DFT results

We ran PBEsol ΔSCF on r2SCAN+rVV10 geometries on a surface W atom (bonded to 10 W, and to C and O of the adsorbate; 0.2 Å above the adsorbate-free surface's top heavy atom; one of 2 alike) beside reacted acetic acid (split into C2H4O (on W) and O (on W)) on bare W(110) surface (surface coverage 0.88 nm⁻²) (remark: its lab check passed, but had no case like this; other products may be lower) and found that its core-level W 4f7/2 binding energy (from the Fermi level, calibrated to one measured line) is 31.40 eV and its core-level W 4f7/2 binding-energy shift (relative to the substrate's own line) is 0.01 eV.